formula & space group & functional & remark & highest zone-center phonon [cm-1] \\
\hline
tetragonal BaSr$_{2}$MgBi$_{2}$O & I4mm, No. 107 & MACE-MPA-0 (machine-learned potential) & without LO-TO splitting & 376 \\
monoclinic InCr$_{5}$S$_{8}$ & C2/m, No. 12 & MACE-MPA-0 (machine-learned potential) & without LO-TO splitting & 324 \\
CsKSF6 & P312 & SevenNet-l3i5 (machine-learned potential) & without LO-TO splitting & 532 \\
rhombohedral Ti$_{2}$W$_{2}$C$_{3}$ & R$\bar{3}$m, No. 166 & GGA-PBEsol & without LO-TO splitting & 711 \\